We ran DFT-PBEsol on MgCu2SiS2Se2 (Fmm2, no. 42) and found that its hole eff. mass (directional harmonic avg.) is 0.466 m0.
When a (110)-oriented MgAg8In2 surface (C2/m, no. 12) (8.1 Å thick film) is calculated with DFT-PBEsol, the work function φ is 4.17 eV.
We ran DFT-PBEsol on FePtNi2 (I4/mmm, no. 139) and found that its electronic density of states near the Fermi level (within about 0.4 eV) is 1.008 states/eV per atom, its DOS spin polarization near EF is -46.44 % and its maximum local spin moment is 2.958 μ_B.
When a Zn substitutional (ZnSi) in Si (Ia-3, no. 206) (site fraction 1/64) is calculated with DFT-r2SCAN, the substitution energy is 1.02 eV.
We ran TM on MgAu8Al2 (P-1, no. 2) and found that its electronic density of states near the Fermi level (within about 0.4 eV) is 0.246 states/eV per atom.
When ramsdellite TiO2 is calculated with DFT (LDA), the computed widest band gap in the vicinity of the Fermi level is 2.513 eV and the computed HOMO-LUMO gap is 2.513 eV. Experiment gives TiO2 (phase not stated) a band gap of 3.2 eV (bulk).
We ran r2SCAN+D3(BJ) on a neutral P vacancy (VP) (site 1 of 7) in In3GaAl3P7 (Cm, no. 8) (42-atom supercell) and found that its computed HOMO-LUMO gap is 0.000 eV.
We ran BLYP on a (110)-oriented ScAg8 surface (I4/mmm, no. 139) (12.2 Å thick film) and found that its surface energy σ is 0.56 J/m^2.
When a neutral P vacancy (VP) (site 3 of 3) in In6P3AsSb2 (Pm, no. 6) (24-atom supercell) is calculated with DFT-r2SCAN, the mean radial displacement of the defect's first coordination shell (positive outward) is -0.119 Å and the largest displacement magnitude among host-lattice atoms is 0.697 Å.
We ran DFT-r2SCAN on Ag3Zn3Al2 (C2/m, no. 12) and found that its electronic density of states near the Fermi level (within about 0.2 eV) is 0.225 states/eV per atom.
When a thin (110)-oriented layer of RhPt4 (~9 Å thick ({210} of the parent cubic lattice), outermost Pt replaced by Co) is calculated with DFT-PBEsol, the total magnetic moment per atom is 0.71 Bohr magnetons per atom.
When Y incorporated on the Nb sublattice (YNb) in NbW2 (Fd-3m, no. 227) (site fraction 1/8) is calculated with WC (remark: doubtful: it includes the strain energy of another functional's geometry), the substitution energy is -0.15 eV.
We ran DFT-r2SCAN on Cu incorporated on the Au sublattice (CuAu) in La2Au (Pnma, no. 62) (site fraction 1/8) and found that its substitution energy is 1.58 eV.
We ran DFT-PBEsol on Ir incorporated on the Si sublattice (IrSi) in chalcopyrite MgSiP2 (site fraction 1/10) and found that its substitution energy is 1.74 eV.
When a thin (11-20)-oriented layer of NiSn (thickness ~14 Å, Sb replacing the outermost Sn atoms) is calculated with r2SCAN-L, the work function φ is 4.66 eV.
When As incorporated on the Ge sublattice (AsGe) in Ti2PtNiGe2 (P-4m2, no. 115) (site fraction 1/8) is calculated with r2SCAN+SOC (remark: doubtful: it includes the strain energy of another functional's geometry), the substitution energy is 0.18 eV.
When a neutral Si vacancy (VSi) (site 3 of 3) in TiRu6Si5 (C2/m, no. 12) (36-atom supercell) is calculated with DFT-r2SCAN, the mean radial displacement of the defect's first coordination shell (positive outward) is 0.048 Å and the largest displacement magnitude among host-lattice atoms is 0.102 Å.
When CrAl3 (I4/mmm, no. 139) is calculated with HSE12s, the electronic density of states near the Fermi level (within about 0.4 eV) is 0.225 states/eV per atom and the maximum local spin moment is 3.769 μ_B.
When InAlAs2 (Amm2, no. 38) is calculated with r2SCAN+SOC, the electronic density of states near the Fermi level (within about 0.4 eV) is 0.312 states/eV per atom.
We ran DFT-r2SCAN on Ba3WO6 (C2/m) and found that its lattice parameter along the a axis is 10.53 Å, its cell parameter along the b axis is 6.110 Å and its unit-cell edge length c is 6.317 Å.
When a (110)-oriented MgMnAu2 surface (P4/mmm, no. 123) (6.8 Å thick film) is calculated with DFT-r2SCAN, the total magnetic moment per atom is 1.15 Bohr magnetons per atom.
When a neutral Ta vacancy in Sr2TaNbO6 (P4/mmm) (40-atom cell, from the pure elements) is calculated with DFT-r2SCAN (remark: doubtful), the defect formation enthalpy ΔHf is 1.26 eV.
We ran PBEsol+DMFT on CsCuF3 (P4/mbm, no. 127) and found that its computed E_gap is 5.51 eV.
When Sb incorporated on the Ga sublattice (SbGa) (site 1 of 2) in InGaAlP3 (Pm, no. 6) (site fraction 1/4) is calculated with DFT-HSE06 (remark: doubtful: it includes the strain energy of another functional's geometry), the substitution energy is 2.99 eV.